Calculated properties

β-GaN (external pressure of 10 GPa) was studied in DFT (LDA), where its enthalpy relative to the P63/mmc structure equals -222.4 meV/atom.
rutile-type SiO2 (external pressure of 4 GPa) was studied in DFT-r2SCAN (remark: doubtful), where its enthalpy relative to the P63/mmc structure equals -103.2 meV/atom.